Calculations on the reaction Hf-O + H2S → Hf-SH + H-O of one molecule with one Hf-O bond in a-HfSiO4 (one typical bond, r = 2.06 Å, θ(Hf–O–Hf) = 111°/115° to it, nearest neighbors of attacked Hf: 6 O, of leaving O: 3 Hf) with PBE0-D3(BJ) on r²SCAN+rVV10 geometries (remark: the same calculation in r2SCAN+rVV10 missed its lab check on reaction energies; a learned potential made the glass; other bonds change too; the search is unsure in glasses with a metal; the attacked bond doesn't fully break) yield a ΔEr with respect to the isolated gas molecule and the empty glass host (exothermic if < 0) of 0.80 eV.
Calculations on a Fe interstitial defect in CuAu-ordered AlGaAs2 (P-4m2) (chemically ordered alloy) with HSE06 (remark: a lower state may be missing; less sure for a partly filled d or f shell; a charge may not be stable; this method missed its lab check) yield a trap level Et − Ev (2+/+) of 0.23 eV and a trap depth Ec − Et (2+/+) of 1.61 eV.
Calculations on Mg on Ga's site next to O on P's site in zinc-blende GaP (F-43m) (charge -2, atom: P with 3 Ga at 2.32 to 2.34 Å and 1 Mg at 2.58 Å, 2.6 Å from the defect) with r2SCAN yield a QTAIM atomic charge of P in the ground state of -0.99 e and a Δq_Bader(P) relative to the pristine bulk of -0.19 e.
With rev-vdW-DF2, we obtain for surface-bound MoO3 on the (321) facet of molybdenum (A = 1.11 nm²) a work function at a coverage of 0.9 per nm² of 4.62 eV, an average Bader charge per adsorbate at a coverage of 0.9 nm⁻² of -1.62 e, a work function at a coverage of 3.6 per nm² of 5.20 eV, an average Bader charge per adsorbate at a coverage of 3.6 nm⁻² of -1.67 e, a work function at a coverage of 7.2 per nm² of 6.11 eV and an average Bader charge per adsorbate at a coverage of 7.2 nm⁻² of -1.08 e.
With r²SCAN+rVV10, we obtain for a surface O atom (bonded to Al, and to In of the adsorbate; accepting an H bond from N, accepting an H bond from O; level with the adsorbate-free surface's top heavy atom) beside the adsorbed product of the step O-H* + InMe3 → O-InMe2* + CH4 on AlN(10-10) with 1 ML of OH on Al and 1 ML of H on N (1 ML = one per top-layer atom of that element) (coverage = 1.08/nm2) (remark: the surface is metastable, as it has a lower form; the product may have lower forms) an O-Al bond distance of 1.70 Å, a bond length between surface O and adsorbate In of 2.07 Å, a H···acceptor distance of the hydrogen bond accepted from N of 2.14 Å and a H···acceptor distance of the hydrogen bond accepted from O of 2.25 Å.
With LDA, we obtain for HfO2:Sc,H (Pbcn, Sc cation fraction 6.25%, H anion fraction 3.12%) (cell and ions relaxed to zero stress, single Hf30Sc2O62H2 SQS cell) (remark: not checked against measurements) an energy relative to the polar orthorhombic Pca2_1 phase of 137.0 meV per formula unit.
Calculations on adsorbed NO on bare Cu(100) (molecular adsorption, coverage 0.99 nm⁻²) with rev-vdW-DF2 yield a shortest interfacial N-Cu bond, adsorbate N to substrate Cu of 2.10 Å.
Calculations on Mg/Mo co-substituted Pca2₁ HfO2 (Mg on 6.25% of cation sites, Mo on 6.25% of cation sites) (fully relaxed at zero stress, one Hf28Mg2Mo2O64 special quasirandom structure, uniform switching path that exchanges the polar and spacer layers) with r²SCAN+rVV10 (remark: not checked against measurements) yield a relative energy of the reversed state (initial state = 0, dopants not redistributed) of 4.2 meV per formula unit and a spontaneous polarization Ps (half the switched charge along c) of 53.7 μC/cm2.